{"compound": "MgCdZnTe3", "space_group": "Cm", "system": "(010) surface, 6.7 Å film", "method": "r2SCAN", "ionisation energy [eV]": 5.64}
{"compound": "trigonal Ag8Cu", "space_group": "P-31m", "system": "(0001) surface, thickness t = 20.8 Å", "method": "r2SCAN", "surface energy σ [J/m^2]": 0.91}
{"compound": "tetragonal V2CrCo", "space_group": "P4/mmm", "method": "PBEsol", "ΔE_f [eV atom⁻¹]": -0.13}
{"compound": "cubic Zr3Zn2O", "space_group": "P4132", "system": "(001) surface, thickness t = 5.4 Å", "method": "r2SCAN", "density of states within about 0.2 eV of the Fermi energy [states/eV per atom]": 0.749}
{"compound": "trigonal Nb3S4", "space_group": "P-3m1", "system": "free-standing 2D crystal, 1 monolayer", "method": "vdW-DF3-opt2", "cleaving energy [J/m^2]": 0.41}
{"compound": "BaCaPb", "space_group": "Pnma", "system": "Bi substituting for Pb, 1 in 8", "method": "vdW-DF-cx", "computed widest band gap in the vicinity of the Fermi level [eV]": 0.351, "computed energy gap between occupied and unoccupied states [eV]": 0.000}
{"compound": "rhombohedral MnPdS2", "space_group": "R-3m", "method": "r2SCAN", "ΔE_f [eV atom⁻¹]": -0.61}
{"compound": "trigonal MgZnMo2N4", "space_group": "P-3m1", "system": "V_N⁰ (next to 3 Mg and 3 Mo), supercell size: 32 atoms", "method": "PBEsol", "remark": "doubtful", "M_tot per cell [μB]": 0.440, "maximum spin magnetic moment on a single atom [μB]": 0.098}
{"compound": "monoclinic Sn5GeSe6", "space_group": "C2/m", "method": "MACE-MPA-0 (machine-learned potential)", "remark": "without LO-TO splitting", "ω_max(Γ) [cm⁻¹]": 142}
{"compound": "Ba2PtSi", "space_group": "Amm2", "system": "(010) surface, 10.1 Å film", "method": "optB86b-vdW", "density of states within about 0.2 eV of the Fermi energy [states/eV per atom]": 0.817}
{"compound": "monoclinic lutetium orthovanadate", "space_group": "C2/c", "system": "Ga_V, substitution level 1/4", "method": "PBEsol+SOC", "M_tot per cell [μB]": 1.995, "maximum spin magnetic moment on a single atom [μB]": 0.497, "magnitude of the largest atomic orbital magnetic moment [μB]": 0.010}
{"compound": "fluorite-type AuIn2", "system": "Mg_Au, substitution level 1/8", "method": "MS-PBEl", "density of states within about 0.4 eV of the Fermi energy [states/eV per atom]": 0.340}
{"compound": "AuRhGeSe4", "space_group": "Imma", "method": "MACE-MPA-0 (machine-learned potential)", "θ_D^el [K]": 192.6}
{"compound": "rhombohedral CaMgAu4In2", "space_group": "R-3m", "system": "(11-20) surface, thickness t = 11.9 Å", "method": "r2SCAN", "density of states within about 0.2 eV of the Fermi energy [states/eV per atom]": 0.323}
{"compound": "monoclinic LiRuPb2O6", "space_group": "P21/c", "system": "Cl_O (site 3 of 3), substitution level 1/24", "method": "r2SCAN", "density of states within about 0.4 eV of the Fermi energy [states/eV per atom]": 0.211, "degree of spin polarisation around E_F [%]": 21.67, "M_tot per cell [μB]": 5.569, "maximum spin magnetic moment on a single atom [μB]": 1.224}
{"compound": "orthorhombic Pd6Au5In", "space_group": "Immm", "method": "PBEsol", "density of states within about 0.4 eV of the Fermi energy [states/eV per atom]": 0.578}
{"compound": "Nb3MoAs6", "space_group": "Cm", "method": "PBEsol", "ΔE_f [eV atom⁻¹]": -0.45}
{"compound": "monoclinic Mn4Fe3Ni5", "space_group": "Cm", "system": "Pd_Ni (site 5 of 5), substitution level 1/15", "method": "r2SCAN+rVV10", "remark": "not the ground state; doubtful: it includes the strain energy of another functional's geometry", "substitution energy [eV]": -0.01}
{"compound": "rhombohedral BaPt3", "space_group": "R-3m", "system": "(10-10) surface, thickness t = 7.9 Å", "method": "HSE06", "remark": "doubtful", "density of states within about 0.2 eV of the Fermi energy [states/eV per atom]": 0.455}
{"compound": "hexagonal ZrCu2Sn", "space_group": "P63/mmc", "system": "(10-10) surface, thickness t = 7.4 Å", "method": "HSE12s", "remark": "doubtful: it includes the strain energy of another functional's geometry", "surface energy σ [J/m^2]": 1.73}
{"compound": "trigonal V10Si6C", "space_group": "P-31m", "system": "W_V (site 3 of 3), substitution level 1/20", "method": "vdW-DF2", "remark": "doubtful: it includes the strain energy of another functional's geometry", "substitution energy [eV]": 0.60}
{"compound": "Zr4Ir4Si3Ge", "space_group": "Pm", "method": "r2SCAN", "ΔE_f [eV atom⁻¹]": -1.15}
{"compound": "α-strontium metasilicate", "space_group": "C2/c", "system": "Au_Si (site 2 of 2), substitution level 1/6", "method": "PBEsol", "substitution energy [eV]": 11.13}
{"compound": "monoclinic CaY2HfAs4", "space_group": "P2/m", "system": "Bi_Ca, substitution level 1/4", "method": "PBEsol", "substitution energy [eV]": 2.89}
{"compound": "Si4CGe3", "space_group": "P-4m2", "method": "rVV10", "density of states within about 0.4 eV of the Fermi energy [states/eV per atom]": 0.090}
{"compound": "tavorite-type LiNiSO4F", "method": "ωB97X", "computed widest band gap in the vicinity of the Fermi level [eV]": 10.88, "computed energy gap between occupied and unoccupied states [eV]": 10.88, "maximum spin magnetic moment on a single atom [μB]": 1.786}
{"compound": "V2GaC MAX phase", "system": "Nb_Ga, substitution level 1/8", "method": "PBEsol", "substitution energy [eV]": 0.94}
{"compound": "monoclinic BaYCuSe3", "space_group": "P21/m", "method": "MS-PBEl", "conduction-band effective mass [mₑ]": 0.54}
{"compound": "monoclinic Rh10GeAs4", "space_group": "C2/m", "system": "Ag_Rh (site 4 of 5), substitution level 1/30", "method": "PBEsol", "substitution energy [eV]": 0.66}
{"compound": "trigonal InZnVF6", "space_group": "P312", "system": "(11-20) surface, thickness t = 8.0 Å", "method": "PBEsol", "maximum spin magnetic moment on a single atom [μB]": 1.617}
{"compound": "monoclinic IrPt5Pd4Si5", "space_group": "C2", "system": "small pair separation", "method": "MACE-MPA-0 (machine-learned potential)", "remark": "doubtful: the cells may differ in a second way, such as a distortion that only some of them made, so their differences needn't come from the stated change", "pair binding energy (negative = bound) [eV]": -0.010}
{"compound": "monoclinic CdZnSiO4", "space_group": "Cm", "system": "V_Zn⁰ (6-fold site), supercell size: 28 atoms", "method": "BLYP+D3", "M_tot per cell [μB]": 1.989, "maximum spin magnetic moment on a single atom [μB]": 0.443}